Calculated properties

We ran r2SCAN-D4//ωB97X-D3(BJ) on the gas-phase dissociative electron attachment e⁻ + W(OH)2 → W(OH) + OH⁻ (remark: not checked against measurements; a ground state's spin is unsure) and found that its thermochemical onset at 0 K is 3.71 eV.

We ran B2GP-PLYP-D3(BJ)//ωB97X-D3(BJ) on the electron-induced cleavage of a free Mn(OH)(CO)3 molecule into neutral Mn(OH)(CO)2, the CO⁺ fragment ion and 2 outgoing electrons (remark: not checked against measurements; a ground state's spin is unsure; spin-contaminated) and found that its thermochemical onset at 0 K is 16.37 eV.

We ran r2SCAN-D4//ωB97X-D3(BJ) on dissociative ionization of gaseous RhO3 into RhO2 + O⁺ + 2 e⁻ by electron impact (remark: not checked against measurements; the double hybrid and the other functionals disagree) and found that its thermochemical onset at 0 K is 17.42 eV.

When the reaction RhF(CO)2(g) + e⁻ → Rh(CO)2⁺(g) + F(g) + 2e⁻ is calculated with ωB97M-V//ωB97X-D3(BJ) (remark: not checked against measurements; a ground state's spin is unsure), the thermochemical onset at 0 K is 12.04 eV.

We ran PBE0-D3(BJ)//ωB97X-D3(BJ) on the gas-phase dissociative ionization e⁻ + ScHEt2 → ScHEt⁺ + C2H5 + 2 e⁻ (remark: not checked against measurements) and found that its thermochemical onset at 0 K is 8.63 eV.

When dissociative ionization of gaseous SeCl(SH) into Se(SH) + Cl⁺ + 2 e⁻ by electron impact is calculated with B2GP-PLYP-D3(BJ)//ωB97X-D3(BJ) (remark: not checked against measurements), the thermochemical onset at 0 K is 15.20 eV.

When the reaction C3H6(g) + e⁻ → CH3CHCH(g) + H⁻(g) (parent molecule: propene) is calculated with CCSD(T)//ωB97X-D3(BJ) (remark: not checked against measurements), the thermochemical onset at 0 K is 4.01 eV.

When the gas-phase ion-pair formation e⁻ + SiH2(NMe2)2 → SiH2(NMe2)⁺ + NMe2⁻ + e⁻ is calculated with r2SCAN-D4//ωB97X-D3(BJ) (remark: not checked against measurements), the thermochemical onset at 0 K is 9.60 eV.

We ran PBE0-D3(BJ)//ωB97X-D3(BJ) on the gas-phase dissociative ionization e⁻ + RhMeCl → RhMe⁺ + Cl + 2 e⁻ (remark: not checked against measurements) and found that its thermochemical onset at 0 K is 11.21 eV.

We ran ωB97M-V//ωB97X-D3(BJ) on the reaction NbOCl(g) + e⁻ → NbO⁺(g) + Cl⁻(g) + e⁻ (remark: not checked against measurements) and found that its thermochemical onset at 0 K is 7.96 eV.

When the reaction GeCl2(NH2)(g) + e⁻ → GeCl(NH2)(g) + Cl⁻(g) is calculated with r2SCAN-D4//ωB97X-D3(BJ) (remark: not checked against measurements), the thermochemical onset at 0 K is -1.43 eV.

When the reaction SnF3(OH)(g) + e⁻ → SnF2(OH)(g) + F⁻(g) is calculated with B2GP-PLYP-D3(BJ)//ωB97X-D3(BJ) (remark: not checked against measurements), the thermochemical onset at 0 K is 1.23 eV.

We ran ωB97M-V//ωB97X-D3(BJ) on the gas-phase dissociative electron attachment e⁻ + TiCl3(OCH2CF3) → TiCl3⁻ + OCH2CF3 (remark: not checked against measurements) and found that its thermochemical onset at 0 K is 1.60 eV.

When the gas-phase dissociative electron attachment e⁻ + InMe3(NMe3) → InMe3⁻ + NMe3 is calculated with r2SCAN-D4//ωB97X-D3(BJ) (remark: not checked against measurements), the thermochemical onset at 0 K is 0.47 eV.

We ran CCSD(T)//ωB97X-D3(BJ) on the gas-phase dissociative ionization e⁻ + CHF2CHF → CHF2CH + F⁺ + 2 e⁻ (parent molecule: 1,2,2-trifluoroethyl radical) (remark: not checked against measurements) and found that its thermochemical onset at 0 K is 22.46 eV.

When the gas-phase dissociative electron attachment e⁻ + Ir(C5Me5)(CO) → Ir(CO) + C5Me5⁻ is calculated with PBE0-D3(BJ)//ωB97X-D3(BJ) (remark: not checked against measurements; a ground state's spin is unsure), the thermochemical onset at 0 K is 2.10 eV.

When the gas-phase dissociative electron attachment e⁻ + BMe(OiPr) → BMe + OiPr⁻ is calculated with ωB97M-V//ωB97X-D3(BJ) (remark: not checked against measurements), the thermochemical onset at 0 K is 2.90 eV.

We ran B2GP-PLYP-D3(BJ)//ωB97X-D3(BJ) on the gas-phase EI fragmentation pathway CHF2CF2CHF2 + e⁻ → [CHF2CF2]⁺ + CHF2 + 2e⁻ (parent molecule: 1,1,2,2,3,3-hexafluoropropane) (remark: this method's mean absolute error is over its lab check's limit) and found that its thermochemical onset at 0 K is 12.75 eV.

When dissociative ionization of gaseous LaBr3 into LaBr2 + Br⁺ + 2 e⁻ by electron impact is calculated with CCSD(T)//ωB97X-D3(BJ) (remark: not checked against measurements), the thermochemical onset at 0 K is 16.33 eV.

We ran B2GP-PLYP-D3(BJ)//ωB97X-D3(BJ) on the gas-phase dissociative electron attachment e⁻ + Cp → C5H4 (SMILES [C]1C=CC=C1) + H⁻ (parent molecule: cyclopentadienyl radical) (remark: not checked against measurements) and found that its thermochemical onset at 0 K is 4.27 eV.

When the gas-phase dissociative ionization e⁻ + PhEt → Ph⁺ + C2H5 + 2 e⁻ (parent molecule: ethylbenzene) is calculated with r2SCAN-D4//ωB97X-D3(BJ), the thermochemical onset at 0 K is 12.16 eV.

We ran ωB97M-V//ωB97X-D3(BJ) on the gas-phase dissociative electron attachment e⁻ + SiMeBr3 → SiBr3⁻ + CH3 (remark: not checked against measurements) and found that its thermochemical onset at 0 K is 0.70 eV.

When the gas-phase ion-pair formation e⁻ + AlH(NEtMe2) → AlH⁻ + NEtMe2⁺ + e⁻ is calculated with CCSD(T)//ωB97X-D3(BJ) (remark: not checked against measurements), the thermochemical onset at 0 K is 8.25 eV.

When the gas-phase dissociative electron attachment e⁻ + GaH(NEtMe) → GaH⁻ + NEtMe is calculated with ωB97M-V//ωB97X-D3(BJ) (remark: not checked against measurements), the thermochemical onset at 0 K is 1.46 eV.